| Crystal | Symmetry | Method | 50th-percentile optical transition energy [eV] |
|---|---|---|---|
| tetragonal BiPO4 | I41/amd, No. 141 | DFT-PBEsol | 7.605 |